{"compound": "Mg2ZrTiO6", "space_group": "R3", "system": "1 + 1 superlattice", "method": "HSE06", "electron band mass [m0]": 2.07}
{"compound": "ordered ZnSe0.25Te0.75", "space_group": "R3m", "method": "LDA", "electron band mass [m0]": 0.08}
{"compound": "Cd2SiGeN4", "space_group": "I-4", "system": "periodic 1/1 multilayer", "method": "LAK", "electron band mass [m0]": 0.23}
{"compound": "USb2O6", "space_group": "C2/m", "method": "HSE06+D3(BJ)", "remark": "doubtful", "electron band mass [m0]": 6.53}